First-principles data

1. BaPdSb (space group P-6m2): GGA-PBEsol Debye temperature ΘD from the average sound velocity 186.3 K
2. rhombohedral GaAlB3N5 (space group No. 160), at 20 GPa: GGA-PBEsol computed smallest valence-to-conduction band gap at the same k-point 3.297 eV